Formula & Space group & Functional & Result \\
\hline
HgZnSSe & P3m1 & r2SCAN+rVV10 & shear modulus (Hill average) 19.53 GPa; Young's modulus (Hill average) 53.19 GPa; elastic constant C11 88.36 GPa; elastic constant C12 51.30 GPa; elastic constant C13 45.23 GPa; elastic constant C33 119.5 GPa \\
AlGaSb2 & P-4m2 & PBE+D4 & shear modulus (Hill average) 30.00 GPa; Young's modulus (Hill average) 75.91 GPa; energy of mixing from GaSb and AlSb in the F-43m structure 4.710 meV/atom; Poisson's ratio (Hill average) 0.265; longitudinal speed of sound in a polycrystal 4.378 km/s; transverse speed of sound in a polycrystal 2.476 km/s \\
Ni3Al5 & C2/m & MACE-MPA-0 (machine-learned potential) & shear modulus (Hill average) 57.21 GPa; Young's modulus (Hill average) 149.8 GPa; Poisson's ratio (Hill average) 0.309 \\
Ba4ICl7 & Pm & LDA & shear modulus (Hill average) 15.26 GPa; Young's modulus (Hill average) 40.67 GPa; highest zone-centre vibration of the computed cell 212.7 cm⁻¹; energy of mixing from BaCl2 and BaI2 in the Pnma structure 1.935 meV/atom; Poisson's ratio (Hill average) 0.333; longitudinal speed of sound in a polycrystal 3.666 km/s \\
YSc3InN5 & I4mm & PET-OMat-S+D3(BJ) (machine-learned potential) & shear modulus (Hill average) 128.5 GPa; Young's modulus (Hill average) 312.6 GPa; elastic constant C11 362.4 GPa; elastic constant C12 80.10 GPa; elastic constant C13 106.0 GPa; elastic constant C33 344.0 GPa \\
BiSb3Se4Te2 & Pm & PET-OMAD-S+D3(BJ) (machine-learned potential) & shear modulus (Hill average) 22.30 GPa; Young's modulus (Hill average) 57.84 GPa; Poisson's ratio (Hill average) 0.297 \\
YNbO4 & P21 & MACE-MPA-0 (machine-learned potential) & shear modulus (Hill average) 63.21 GPa; Young's modulus (Hill average) 163.0 GPa \\
SiGe5N8 & I-4 & PBE & shear modulus (Hill average) 106.8 GPa; Young's modulus (Hill average) 270.4 GPa; highest zone-centre vibration of the computed cell 844.1 cm⁻¹; energy of mixing from Si3N4 and Ge3N4 in the I-43d structure 3.972 meV/atom; Poisson's ratio (Hill average) 0.267; Vickers hardness (empirical estimate) 16.12 GPa \\
Ta2NbC3 & I4/mmm & PET-OMAD-S (machine-learned potential) & shear modulus (Hill average) 152.2 GPa; Young's modulus (Hill average) 390.4 GPa; elastic constant C11 488.1 GPa; elastic constant C12 271.3 GPa; elastic constant C13 139.7 GPa; elastic constant C33 609.4 GPa \\
HfSn3S4Se4 & Pm & PET-OMat-S+D3(BJ) (machine-learned potential) & shear modulus (Hill average) 18.23 GPa; Young's modulus (Hill average) 46.11 GPa; Poisson's ratio (Hill average) 0.265 \\
Ag2CuSn & Pmmn & PET-MAD-S 1.6 (machine-learned potential) & shear modulus (Hill average) 23.22 GPa; Young's modulus (Hill average) 64.16 GPa \\
WGeSi & I4mm & MACE-MPA-0 (machine-learned potential) & shear modulus (Hill average) 149.7 GPa; Young's modulus (Hill average) 364.1 GPa; elastic constant C11 388.1 GPa; elastic constant C12 154.4 GPa; elastic constant C13 107.1 GPa; elastic constant C33 409.1 GPa \\